Simulation summary

ordered NbS₁.₅Se₀.₅ (P3̄m1) by r2SCAN (remark: doubtful: it includes the strain energy of another functional's geometry) => energy per atom referenced to the P6̄m2-ordered phase with 15% unlike pairs -4.718 meV atom⁻¹